Calculated properties

[HSE06 hybrid DFT] TaMgSb (space group P4/nmm), keeping the MgHfSb lattice: theoretical VBM–CBM gap = 0.00 eV
[HSE06 hybrid DFT] Mg3Zn4Se7 (space group R3): volume = 24.5 Å^3/atom
[HSE06 hybrid DFT] Ca2SrO3 (space group P-3m1): theoretical VBM–CBM gap = 5.00 eV
[r²SCAN+rVV10] Sr2MnTeO6 (space group I4/m) (remark: not the ground state; doubtful: it includes the strain energy of another functional's geometry): E_f = -2.40 eV atom⁻¹